Computed values

According to HSE12s+SOC, In7Te (Fm-3m, #225) (+1.6% axial strain in the [111] direction) has a theoretical band gap of 0.0 eV.
According to HSE06, Pb3Hg2S4Se (I-4m2) has a theoretical band gap of 1.3 eV.
According to vdW-DF2, Ga2Al5Sb7 (R3m, #160) has a theoretical band gap of 0.4 eV.
According to PBEsol, Ti5Te4 (I4/m) (-0.8% biaxial strain in the (100) plane) has a theoretical band gap of 0.0 eV.